{"compound": "NbSe2", "space_group": "Pa-3", "method": "r2SCAN+rVV10", "near-Fermi-level density of states (DOS, window half-width ≈ 0.4 eV) [states/eV per atom]": 1.067, "energy relative to the 1T phase [meV/atom]": 403.6}
{"compound": "ordered Hf0.5Ti0.5ZrO", "space_group": "P1", "system": "pressure: 4.5 GPa", "method": "HSE06", "near-Fermi-level density of states (DOS, window half-width ≈ 0.4 eV) [states/eV per atom]": 0.240}
{"compound": "TaFeB2", "space_group": "Pnma", "method": "r2SCAN", "near-Fermi-level density of states (DOS, window half-width ≈ 0.4 eV) [states/eV per atom]": 0.513}
{"compound": "Mo9Ta2", "space_group": "C2/m", "system": "[001]–[010] shear strain: +1.5%", "method": "PBEsol", "near-Fermi-level density of states (DOS, window half-width ≈ 0.4 eV) [states/eV per atom]": 0.525, "energy relative to the unstrained structure [meV/atom]": 1.195, "shear component of the stress tensor [GPa]": 1.603}
{"compound": "Cu2PbS2Se", "space_group": "Cc", "system": "cell parameters taken from Cu2GeSeS2", "method": "PBEsol", "near-Fermi-level density of states (DOS, window half-width ≈ 0.4 eV) [states/eV per atom]": 0.418, "arithmetic mean of the Voigt and Reuss shear moduli [GPa]": 11.72, "E_Hill [GPa]": 33.91, "Hill-averaged Poisson ratio": 0.447, "polycrystalline longitudinal sound velocity [km/s]": 4.186, "aggregate shear-wave velocity VS [km/s]": 1.296}
{"compound": "ordered Hf0.5Ti0.5NiCuIn", "space_group": "I-4", "method": "LDA", "near-Fermi-level density of states (DOS, window half-width ≈ 0.4 eV) [states/eV per atom]": 0.583}
{"compound": "BiPd2Y", "space_group": "Pm-3m", "method": "r2SCAN", "remark": "doubtful", "near-Fermi-level density of states (DOS, window half-width ≈ 0.4 eV) [states/eV per atom]": 0.340}
{"compound": "Co5Mo3", "space_group": "P4/mmm", "method": "PBEsol", "remark": "doubtful: it relaxed to a cell whose proportions differ from the given one's by over 8%", "near-Fermi-level density of states (DOS, window half-width ≈ 0.4 eV) [states/eV per atom]": 1.158, "largest atomic spin magnetic moment [Bohr magnetons]": 1.221}
{"compound": "Al3AsP2", "space_group": "C2/m", "system": "C2/m ordering", "method": "BEEF-vdW", "near-Fermi-level density of states (DOS, window half-width ≈ 0.4 eV) [states/eV per atom]": 0.325, "E − E(Immm ordering) [meV/atom]": -0.069}
{"compound": "Co2Nb2TiW", "space_group": "I4mm", "method": "SOGGA", "near-Fermi-level density of states (DOS, window half-width ≈ 0.4 eV) [states/eV per atom]": 1.117}
{"compound": "Ir10VW", "space_group": "Imm2", "method": "r2SCAN", "near-Fermi-level density of states (DOS, window half-width ≈ 0.4 eV) [states/eV per atom]": 0.814}
{"compound": "Hf2MnNi3", "space_group": "R-3m", "system": "collinear uudd ordering", "method": "LDA", "near-Fermi-level density of states (DOS, window half-width ≈ 0.4 eV) [states/eV per atom]": 1.103, "largest atomic spin magnetic moment [Bohr magnetons]": 1.467}
{"compound": "Mn4NbTi3", "space_group": "C2/m", "method": "mBEEF", "near-Fermi-level density of states (DOS, window half-width ≈ 0.4 eV) [states/eV per atom]": 1.093}
{"compound": "Co5Pt6", "space_group": "Immm", "method": "HSEsol", "remark": "doubtful: it relaxed to a cell whose proportions differ from the given one's by over 8%", "near-Fermi-level density of states (DOS, window half-width ≈ 0.4 eV) [states/eV per atom]": 0.366, "spin polarisation near the Fermi level [%]": -30.76, "largest atomic spin magnetic moment [Bohr magnetons]": 2.453}
{"compound": "Mn2Ni3PtRu2", "space_group": "C2/m", "system": "cell parameters taken from Mn2Fe2PtNi3", "method": "HSE06", "near-Fermi-level density of states (DOS, window half-width ≈ 0.4 eV) [states/eV per atom]": 0.490, "largest atomic spin magnetic moment [Bohr magnetons]": 4.022}
{"compound": "Ge2NbNi3", "space_group": "P6_3/mmc", "method": "SOGGA", "near-Fermi-level density of states (DOS, window half-width ≈ 0.4 eV) [states/eV per atom]": 0.643}